Compound  Space group  Case  Theory  Result  experiment
rhombohedral MoTiCSi  R3m, #160  -  r2SCAN  heat of formation -0.44 eV/atom  -
hexagonal NbC  P6_3/mmc, #194  under 10 GPa pressure  r2SCAN  computed band gap 0.00 eV  NbC (NaCl type, Fm-3m) at ambient pressure: band gap 0 eV (a metal, no gap)
hexagonal Ga2SeS  P6_3mc, #186  +1.5% biaxial strain parallel to (0001)  MACE-MPA-0+D3(BJ) (machine-learned potential)  volume per atom 24.1 Å³/atom  -
La2ScAlO6  P4/mmm  -  r2SCAN  hole effective mass (harmonic mean over directions) 0.775 m_0  -